Simulation summary

PH<sub>3</sub> on Ge(100)-(2×1) bearing an OH–H pair on every dimer in the same-side (non-alternating) arrangement along the row, coverage 0.78 per nm², intact
functional: r²SCAN+rVV10
remark: not checked against measurements
ΔE<sub>ads</sub> (negative means binding): -0.34 eV

CH<sub>4</sub> adsorbate on chlorinated P2_1/c HfO<sub>2</sub>(-111), 2.3 terminal and 6.9 bridging Cl nm⁻², coverage 0.76 per nm², intact
functional: RPBE-D3//r²SCAN+rVV10
remark: not checked against measurements
ΔE<sub>ads</sub> (negative means binding): -0.17 eV

H_i in a-In-Ga-Zn-O (In:Ga:Zn = 5:1:3), mean over samples, Fermi level at the conduction band minimum, against ½H2
functional: HISS
remark: a learned potential made the glass; not checked against measurements
E<sub>f</sub> at the most stable site (q = +1): -1.19 eV
minimum formation energy across sites in the -1 charge state, excluding non-hydride configurations at -1: 0.47 eV

InGaZnO4 (space group P2/m), Mn on Ga's site, Ga and Zn ordered in rows, charge 0, spin 2, about Cs symmetry, nucleus: In with 6 O at 2.14 to 2.25 Å, 3.63 Å from the atom with the most spin, mean of 2 alike
functional: DD-PBE0 on HSE06 geometries
remark: the sign means little, as η is near 1
C<sub>Q</sub>(¹¹⁵In): -160 MHz

gas-phase dissociation GaCl2(NEt2) → GaCl2 + NEt2
functional: ωB97M-V//ωB97X-D3(BJ)
remark: not checked against measurements
energy required to break the bond at T = 0 K: 3.11 eV

gas-phase dissociative electron attachment e⁻ + SiMe2(SMe) → SiMe2 + SMe⁻
functional: CCSD(T)//ωB97X-D3(BJ)
remark: not checked against measurements
0 K thermochemical limit for the reaction: 0.86 eV

Ru_3 on clean α-MoO<sub>3</sub>(010), lowest form found, unreacted with the surface
functional: rev-vdW-DF2
remark: the same calculation in r2SCAN+rVV10 missed its lab check
energy gain per atom on clustering of isolated adatoms (positive if clustering is favorable): 0.77 eV
formation energy per atom relative to the bulk metal: 2.19 eV
E<sub>b</sub>/n relative to isolated gas-phase atoms (positive = bound): 4.97 eV

monoclinic arsenic(III) selenide (As<sub>2</sub>Se<sub>3</sub>) (space group C2/m, #12), P<sub>As</sub> center, on the 4i site with 3 Se neighbours at a mean 2.47 Å
functional: r²SCAN+rVV10
nearest-neighbour P–Se distance, charge state 0: 2.28 Å
P displacement from the ideal lattice site, charge state 0: 0.12 Å
nearest-neighbour P–Se distance, charge state -2: 2.29 Å
P displacement from the ideal lattice site, charge state -2: 0.69 Å
nearest-neighbour P–Se distance, charge state -4: 2.27 Å
P displacement from the ideal lattice site, charge state -4: 0.71 Å

amorphous SiO<sub>2</sub> with 4.1 Si-CH<sub>3</sub> groups/nm², N atom (in a molecule with no bond to the surface; bonded to H, C and N; donating an H bond to O) of intact adsorbed 1,2,4-triazole, coverage 0.69 per nm²
functional: r²SCAN+rVV10
remark: one small patch, and a learned potential made the glass
bonded N–H distance: 1.01 Å
bonded N–C distance: 1.34 Å
bond distance R(N–N): 1.35 Å
H···O distance of the donated hydrogen bond: 2.25 Å
height h above the top non-H atom of the adsorbate-free slab: -3.6 Å

gas-phase reaction TaH5 + H2O → TaH4(OH) + H2
functional: PBE0-D3(BJ)
remark: not checked against measurements; the reactants first form a complex; the barrier from the reactants' complex may be much higher
H<sub>TS</sub> − ΣH(separated reactants) at 298 K, one step: -53.1 kJ/mol
S(TS) − ΣS(separated reactants) at 298 K and 1 bar, one step: -145 J/(mol K)

gas-phase ion-pair formation e⁻ + TiCl2(NEt2) → TiCl(NEt2)⁺ + Cl⁻ + e⁻
functional: PBE0-D3(BJ)//ωB97X-D3(BJ)
remark: not checked against measurements
0 K thermochemical limit for the reaction: 7.50 eV

amorphous In-Ga-O with In:Ga = 1:2, O atom (bonded to 4 In; 3.63 Å from the defect) at interstitial H (charge -1; as H on metal; nearest metals Ga at 1.5 Å, Ga at 2.1 Å, In at 2.8 Å, Ga at 2.8 Å and In at 2.9 Å)
functional: r²SCAN
remark: such values missed their lab check; a learned potential made the glass; usually not the lowest form at this charge
¹⁷O quadrupole coupling C_Q (eQV_zz/h): 2.62 MHz
η (EFG): 0.41

free-standing (101) slab of tetragonal (P42/nmc) ZrO<sub>2</sub> with 5 cation layers, indexed on a 3.6 × 3.6 × 5.2 Å cell, with 3 H2O taken up on each face per 45 Å² cell
functional: LDA on r²SCAN+rVV10 geometries
remark: not checked against measurements
E<sub>rel</sub> w.r.t. monoclinic P21/c bulk and H<sub>2</sub>O(g) at 0 K: 2.4 meV per cation
energy of the uncleaved crystal above the bulk monoclinic phase (space group P21/c): 54.7 meV per cation

CH<sub>2</sub>CHCHCH<sub>2</sub> adsorbed on the Rh(211) surface
functional: RPBE//rev-vdW-DF2
remark: the same calculation in rev-vdW-DF2 missed its lab check
binding energy to the surface (negative if bound): -1.74 eV
formation energy (reference species: CH<sub>4</sub>(g), H<sub>2</sub>(g)): 3.33 eV

SiI<sub>2</sub>OCH(CH<sub>3</sub>)<sub>2</sub>* → CH<sub>3</sub>CH(CH<sub>3</sub>)O* + SiI<sub>2</sub>* on Si-terminated C54-TiSi<sub>2</sub>(111)
functional: r²SCAN+rVV10//rev-vdW-DF2
remark: not checked against measurements
reaction energy E<sub>rxn</sub>, non-interacting separate adsorbates: 0.28 eV

dissociation step *CHCHO → *HCO + *CH on the (111) facet of Mo
functional: non-spin-polarized r²SCAN+rVV10//rev-vdW-DF2
remark: the same calculation in rev-vdW-DF2 missed its lab check; these minima needn't be the lowest
forward reaction barrier relative to the local minimum directly before the TS: 0.519 eV
E<sub>TS</sub> − E(local minimum just after the TS): 0.402 eV

V(NMe2)4 adsorbed on bare Cu(111), coverage 1.14 per nm², intact
functional: r²SCAN+rVV10
surface distortion energy: 0.36 eV
E<sub>def</sub>(adsorbate): 1.12 eV
interaction energy between the distorted adsorbate and distorted surface: -2.53 eV
dispersion component of the adsorption energy from the nonlocal correlation functional: -1.08 eV

ZrO<sub>2</sub> in the polar orthorhombic Pca2_1 structure with Gd replacing 6.25% and Sc replacing 6.25% of the cations, charge-balanced by vacancies on 3.12% of the O sites, stress-free, one quasi-random Zr28Gd2Sc2O62 cell, single domain, axis 1 the long one and 3 along the polarization as counted from fluorite
functional: HSE06
remark: not checked against measurements; a more distorted form of the stress-free polar phase is lower
33 component of the piezoelectric strain tensor d: -0.9 pm/V
31 component of the piezoelectric strain tensor d: -1.6 pm/V
32 component of the piezoelectric strain tensor d: -3.1 pm/V
15 component of the piezoelectric strain tensor d: -1.4 pm/V
24 component of the piezoelectric strain tensor d: 8.7 pm/V
d33,f (clamped film, along c): -2.36 pm/V

the gas-phase dissociative electron attachment e⁻ + NbF4 → NbF3 + F⁻
functional: ωB97M-V//ωB97X-D3(BJ)
remark: not checked against measurements; a ground state's spin is unsure
0 K thermochemical limit for the reaction: 2.35 eV

Si3≡Si• dangling bond near the Al<sub>2</sub>O<sub>3</sub>/Si(001) interface, 0.9 Å into the Si from interface 1, the upper (001) face of Si against Al2O3, total charge 0, reaction: Si• + H2O → Si-OH + H
functional: HSE06
remark: one path at one site in one model; the bonds that change differ from those named; the released atom ends up bonded, not free; not checked against measurements
E<sub>TS</sub> relative to neutral DB + H<sub>2</sub>O(g): 0.29 eV
relative energy of the final state (zero: separated neutral dangling bond and H<sub>2</sub>O gas molecule): -1.51 eV

hexagonal cobalt (Co) (space group P6<sub>3</sub>/mmc, #194), (01-18) surface, unreconstructed, vicinal to (0001)
functional: PBEsol
remark: not checked against measurements
surface energy: 2.81 J/m2
experiment: Co (phase not stated): mean surface energy = 2.282 J/m² (high temperature, printed temperature unit doubtful)

thermal ALD of Ru on Ru(10-15) from Ru(EtCp)2, then O2, then H2, doses: 10 Pa for 2 s then 100 Pa for 10 s then 100 Pa for 10 s, with 5 s purges
functional: a mean-field microkinetic model on RPBE//rev-vdW-DF2 (worse than guessing on published processes)
remark: this model missed its lab check; every site acts as a step edge in the model; the precursor already loosens a ligand as it lands; the model has no sink for the precursor's carbon, so any that stays limits growth; etching; that may be false, as this functional puts deposition too far uphill; etching may be this functional's error
net Ru gain per ALD cycle at a substrate temperature of 200 °C: -0.24 atoms/nm²
net Ru gain per ALD cycle at a substrate temperature of 300 °C: -190 atoms/nm²

wurtzite GaN with Y on 16.7% of the cation sites, (0001) film at +2% biaxial strain, one quasi-random Ga40Y8N48 cell
functional: r²SCAN
remark: not checked against measurements
open-circuit LA velocity along c, v<sub>L</sub>^D: 6.98 km s⁻¹

H-covered Si(001)-2×1, reaction SiH3CH3(g) + H* → SiH2CH3* + H2(g) (exchange with a surface group; the two bonds swap partners) at a surface Si atom, 2.36 nm² cell
functional: transition-state theory on HSE06-D3(BJ)//r²SCAN+rVV10 with a ωB97M-V cluster correction
remark: not checked against measurements
decadic logarithm of the rate of passage over the barrier (s⁻¹ per empty site) starting from gas at 1 Torr and 400 °C: -15.9
decadic logarithm of the rate of passage over the barrier (s⁻¹ per empty site) starting from gas at 1 Torr and 600 °C: -11.6
decadic logarithm of the rate of passage over the barrier (s⁻¹ per empty site) starting from gas at 1 Torr and 800 °C: -8.9
decadic logarithm of the rate of passage over the barrier (s⁻¹ per empty site) starting from gas at 1 Torr and 1000 °C: -7.0
common logarithm of the rate coefficient in s⁻¹ for reaction from the adsorbed state at T = 400 °C: -7.5
common logarithm of the rate coefficient in s⁻¹ for reaction from the adsorbed state at T = 600 °C: -2.9